{"formula": "Ag(111)/MgAl2Se4(0001) interface", "xc": "r2SCAN+rVV10", "remark": "this method failed a lab check: work of separation", "work of separation [J/m²]": 0.414}
{"formula": "KMgH3(110)/B(11-20) interface", "xc": "r2SCAN+rVV10", "work of separation [J/m²]": 2.32, "shortest distance across [Å]": 1.20, "interface dipole [eV]": -0.991}
{"formula": "Sn(101)/BAs(111)B interface", "xc": "r2SCAN+rVV10", "remark": "this method failed a lab check: work of separation", "work of separation [J/m²]": 1.47}
{"formula": "Pt(100)/Sr2Ta2O7(010) interface, fit 2", "xc": "r2SCAN+rVV10", "remark": "this method failed a lab check: work of separation", "work of separation [J/m²]": 0.865}